Calculated properties

With Boltzmann equation in PET-MAD, on a structure that the potential relaxed and DFT didn't, we obtain for K₄SnO₄ (space group C2/c) (temperature: 300) a direction-averaged lattice thermal conductivity at 300 K from the phonon BTE with a machine-learning interatomic potential of 1.12 W m⁻¹ K⁻¹, a largest eigenvalue of the κ_l tensor at 300 K (MLIP + BTE) of 1.17 W m⁻¹ K⁻¹, a smallest principal value of the MLIP-based BTE lattice thermal conductivity tensor at 300 K of 1.05 W m⁻¹ K⁻¹, a κ_L anisotropy (max/min) at 300 K from the phonon BTE with an ML potential of 1.12, an isotropic average of κ_l at 300 K in the absence of isotopic disorder (MLFF-based Boltzmann transport calculation) of 1.13 W m⁻¹ K⁻¹ and an average fractional linewidth Γ/ω at T = 300 K from the phonon BTE with an ML potential of 6.30 %.

Calculations on the (130) surface of Bi12GeO20 (space group I-4) with r²SCAN yield a specific surface energy of 0.40 J/m².

With r²SCAN, we obtain for the (001) surface of Sc2MgIr2Sb2 (space group P-4m2) (remark: may be polar) a specific surface energy of 1.10 J/m².

With r²SCAN, we obtain for the (001) surface of BaSrAg2O4 (space group P4/mmm) a specific surface energy of 0.84 J/m².

With r²SCAN, we obtain for NiV₂O₆ (space group C2/m) (remark: the magnetic order is undecided) a largest atomic magnetic moment of 1.61 μ_B, a magnetic polarization J of 0.00 T and a FM stabilisation energy against the most favourable competing order of 0.0 meV per magnetic atom.

With r2SCAN+U, we obtain for Li₂AgCu₃O₆ (space group C2/m) a magnetization M of 0.00 Bohr magnetons per atom.

Calculations on Ag2MgGeTe4 (space group I-42m) (temperature: 600, bands: hse06, carriers: electrons, doping: 19) with perturbation theory (r2SCAN) yield a high-frequency dielectric constant ε_∞ used in the AMSET calculation of 10.3.

With GGA-PBEsol, we obtain for a (114)-oriented surface of Fe₅OsBe₄Si₆ (space group P4/mmm) (no spin) a specific surface energy of 2.56 J/m².

With r²SCAN, we obtain for NbAl₅ (space group R-3c) a B_0 of 118 GPa.

Calculations on the (100) surface of InGaAl2Sb4 (space group I-4) with r2SCAN+rVV10 yield a specific surface energy of 0.83 J/m².

With r²SCAN, we obtain for CaBeGe (space group P63/mmc) a smallest zone-centre mode Grüneisen parameter γ_i (ω > 50 cm⁻¹) of 0.52, a maximum zone-center phonon frequency without the nonanalytic correction of 437 cm⁻¹ and a bulk modulus K under hydrostatic loading of 62 GPa.

With r²SCAN, we obtain for Ca₃LaO₄ (space group I4₁32) an E_f of -3.09 eV per atom.

Calculations on Nb₂S (space group P4/nmm) with r²SCAN yield a signed spin polarisation of the current (majority +, minority −) of 0.00 %, an ω_p,min over all directions of 2.33 eV, a maximum directional plasma frequency ω_p,max of 4.16 eV, a ρ × λ of 16.0 10⁻¹⁶ Ω m², a ρλ along the best axis of 12.3 10⁻¹⁶ Ω m² and a ρλ along the worst axis of 39.3 10⁻¹⁶ Ω m².

With r2SCAN with the coupling to phonons, we obtain for SrAlSn (space group P63/mmc) an electronic heat capacity coefficient γ_el (r2SCAN functional) of 1.37 mJ/(mol K²).

With r²SCAN, we obtain for Mn₃GeO₈ (space group Pmmm) a Λ_50 at 300 K (phonon BTE, r2SCAN) of 68.1 nm and a Γ_4ph/Γ_total of heat-carrying phonons at 300 K (r2SCAN, BTE) of 3.2 %.

With r²SCAN, we obtain for a (110)-oriented surface of ZnAl₂Te₄ (space group P-42c) (remark: may be polar) a specific surface energy of 0.45 J/m².

Calculations on LuInN₂ (space group P3m1) with r²SCAN yield an E_f of -0.95 eV per atom.

With r2SCAN+rVV10, we obtain for a (211)-oriented surface of In₄Bi₃ (space group I-43d) a specific surface energy of 0.54 J/m².

Calculations on RbLiN₂ (space group Pmmm) with r²SCAN yield a magnetization M of 0.00 Bohr magnetons per atom.

Calculations on ReTe₂ (space group P-1) with vdW-DF-cx yield a magnetization M of 0.00 Bohr magnetons per atom.

With r2SCAN+rVV10, we obtain for a (221)-oriented surface of ZnInSbTe (space group Cc) a specific surface energy of 0.55 J/m².

Calculations on BeSiN2 (space group P-4m2) (temperature: 300, mass of: Si, mass: 9.0) with Boltzmann equation in the hybrid HSE06, with Si's mass set to 9 yield an average lattice thermal conductivity at 300 K from the Boltzmann transport equation (HSE06, mass of one element changed) of 466.71 W m⁻¹ K⁻¹, a lattice thermal conductivity along the most conductive direction at 300 K from the Boltzmann transport equation (HSE06, atomic mass of one element changed) of 523.07 W m⁻¹ K⁻¹, a smallest eigenvalue of κ_lat (HSE06, phonon BTE, T = 300 K, one element's mass altered) of 353.98 W m⁻¹ K⁻¹, a HSE06 BTE anisotropy factor of κ_lat (max/min over directions) at T = 300 K with the mass of one atomic species changed of 1.48, an average isotopically pure lattice thermal conductivity at 300 K (BTE, HSE06, atomic mass of one element changed) of 479.71 W m⁻¹ K⁻¹ and an average phonon linewidth-to-frequency ratio at 300 K from the HSE06 Boltzmann transport equation with the mass of one element altered of 0.11 %.

Calculations on Cs2Pd3PtSe6 (space group R-3m) (temperature: 300, carriers: electrons, doping: 19) with strained cells' stresses (r2SCAN+rVV10) yield a longitudinal elastic constant c_l (input to AMSET) of 51 GPa.

Calculations on Sn2BNSe2 (space group P21) (temperature: 300) with Boltzmann equation in r2SCAN+rVV10 yield a r2SCAN+vdW average phonon linewidth-to-frequency ratio at 300 K of 3.0 % and a wave-like tunneling fraction of the lattice thermal conductivity at 300 K from the Boltzmann transport equation with r2SCAN of 4.24 %.